Calculated properties

monoclinic Al3InN2As2 in Cm, at a pressure of 1.5 GPa / DFT-r2SCAN / longest distance from In to its first shell of neighbours 2.201 Å / change in volume -1.404 %
wolframite-type InVO4 in P2/c, +2% biaxial strain in the (100) plane / DFT-r2SCAN / longest distance from In to its first shell of neighbours 2.306 Å / strain normal to the (100) plane -1.904 %